First-principles data

- isolated neutral O–Au atom pair, energy: CM frame, scattering: classical, potential: repulsive part, state: lowest found: scalar-relativistic Hartree-Fock (remark: not checked against measurements) σ_MT(E = 100 eV) 3.04 Å², σ_MT(E = 300 eV) 1.85 Å², σ_MT(E = 1000 eV) 0.971 Å², σ_MT(E = 3000 eV) 0.473 Å²
- gas-phase dissociation HfCl4(SMe2)⁺ → HfCl3(SMe2)⁺ + Cl: ωB97M-V//ωB97X-D3(BJ) (remark: not checked against measurements) ΔE_diss(0 K) 1.88 eV